Calculated properties

At the MACE-MPA-0 (machine-learned potential) level, a (101)-oriented Bi2SiTi4 surface (I4/mcm) (film thickness 11.1 Å) shows an E_surf of 1.3 J m⁻².
According to PET-OMat-S (machine-learned potential), the (11-20) facet of titanium platinum nickel silicide Ti3Pt2NiSi3 (P3m1) (film thickness 8.1 Å) has an E_surf of 2.0 J m⁻².
At the r²SCAN level, the (100) surface of Y4CSn2 (I4/mmm) (7.1 Å film) shows an E_surf of 1.2 J m⁻².
At the MACE-MPA-0 (machine-learned potential) level, the (110) surface of Ta3Nb5 (P4/mmm) (11.6 Å film) shows an E_surf of 2.1 J m⁻².
According to LDA, the (001) facet of CoNi2Al2 intermetallic (I4/mmm) (film thickness 21.5 Å) (remark: doubtful: it includes the strain energy of another functional's geometry) has an E_surf of 2.7 J m⁻².
At the HSE level, the (010) surface of In2GaP2Sb (Imm2) (6.3 Å film) shows an E_surf of 0.7 J m⁻².
At the LDA level, the (10-11) facet of Mg2In3 intermetallic (R-3m) (film thickness 11.5 Å) (remark: doubtful: it includes the strain energy of another functional's geometry) shows an E_surf of 0.7 J m⁻².
According to r2SCAN+rVV10, the (110) surface of Ra2PbTeO6 (Fm-3m) (6.2 Å film) has an E_surf of 0.7 J m⁻².
According to PET-OMat-S (machine-learned potential), the (10-10) facet of niobium cobalt phosphide NbCoP (P-62m) (film thickness 15.6 Å) has an E_surf of 2.3 J m⁻².
At the PET-OMAD-S (machine-learned potential) level, the (100) facet of Y2Pd2Au intermetallic (P4/mbm) (film thickness 14.8 Å) shows an E_surf of 1.2 J m⁻².
According to r2SCAN+rVV10, a (100)-oriented BiBrMnS2 surface (C2/m) (film thickness 6.2 Å) (remark: not the ground state; doubtful: it includes the strain energy of another functional's geometry) has an E_surf of 0.6 J m⁻².
According to GGA-PBEsol, the (11-20) surface of In2Al3P4Sb (R3m) (6.1 Å film) has an E_surf of 0.8 J m⁻².
At the r²SCAN level, the (010) facet of calcium phosphide CaP4 (P21/c) (film thickness 7.7 Å) shows an E_surf of 0.8 J m⁻².
According to HSE, the (101) facet of Mn3Co7 intermetallic (P4/mmm) (film thickness 9.6 Å) (remark: not the ground state; doubtful: it includes the strain energy of another functional's geometry) has an E_surf of 1.8 J m⁻².
According to HSE, the (11-20) facet of magnesium mercury zinc selenide Mg2HgZn2Se5 (R3m) (film thickness 8.3 Å) has an E_surf of 0.3 J m⁻².
According to r2SCAN+D3(BJ)+SOC, the (101) facet of Ca3La4 intermetallic (I4/mmm) (film thickness 7.4 Å) (remark: doubtful: it includes the strain energy of another functional's geometry) has an E_surf of 0.8 J m⁻².
According to HSE, the (11-20) facet of Mg4IrPdIn2 intermetallic (P-6m2) (film thickness 9.2 Å) (remark: doubtful: it includes the strain energy of another functional's geometry) has an E_surf of 1.0 J m⁻².
At the optB86b-vdW level, the (100) surface of SrMg2PtGe (I4mm) (4.4 Å film) (remark: doubtful: it includes the strain energy of another functional's geometry) shows an E_surf of 1.0 J m⁻².
According to GGA-PBEsol, a (100)-oriented AsLaRh2Sb surface (P4/nmm) (film thickness 8.8 Å) has an E_surf of 1.2 J m⁻².
According to HSE, the (010) facet of silver tin arsenide AgSn2As3 (Cc) (film thickness 19.2 Å) (remark: doubtful: it includes the strain energy of another functional's geometry) has an E_surf of 0.5 J m⁻².
According to LDA, the (100) surface of Cr2NiB2 (Immm) (10.6 Å film) (remark: doubtful: it includes the strain energy of another functional's geometry) has an E_surf of 4.5 J m⁻².
According to GGA-PBEsol, the (110) facet of indium vanadium oxide In2V2O7 (C2/m) (film thickness 15.4 Å) has an E_surf of 0.8 J m⁻².
At the MS2 level, the (110) facet of titanium rhodium arsenide TiRhAs (F-43m) (film thickness 4.1 Å) (remark: doubtful: it includes the strain energy of another functional's geometry) shows an E_surf of 1.9 J m⁻².
According to rMS-RPBEl, the (110) surface of Ti2FeIr (Fm-3m) (8.5 Å film) (remark: doubtful: it includes the strain energy of another functional's geometry) has an E_surf of 2.3 J m⁻².
At the HSE level, a (001)-oriented A15 elemental chromium surface (film thickness 8.4 Å) (remark: doubtful: it includes the strain energy of another functional's geometry) shows an E_surf of 4.1 J m⁻². Experiment gives Cr (Im-3m) a mean surface energy of 2.3 J/m² (at the melting point).
According to r2SCAN+rVV10, the (101) facet of Zr4CuGa intermetallic (P4/mcc) (film thickness 6.1 Å) has an E_surf of 2.0 J m⁻².
At the r²SCAN level, the (010) facet of gold gallium selenide AuGaSe2 (Pna21) (film thickness 12.8 Å) shows an E_surf of 0.2 J m⁻².
At the r²SCAN level, the (110) facet of CuInSn intermetallic (F-43m) (film thickness 17.8 Å) shows an E_surf of 0.6 J m⁻².
According to r2SCAN+rVV10, the (010) facet of calcium aluminum silicide Ca3Al2Si2 (Immm) (film thickness 8.9 Å) has an E_surf of 1.1 J m⁻².
According to HSE, the (100) facet of palladium copper arsenide Pd6CuAs (I4/mmm) (film thickness 10.1 Å) (remark: doubtful: it includes the strain energy of another functional's geometry) has an E_surf of 1.2 J m⁻².
According to GGA-PBEsol, the (0001) surface of Mg4Pt3 (R-3m) (14.1 Å film) has an E_surf of 1.0 J m⁻².
At the HSE level, a (11-20)-oriented IrO6PoRb surface (P312) (film thickness 5.5 Å) (remark: doubtful: the cell may not be fully relaxed) shows an E_surf of 0.3 J m⁻².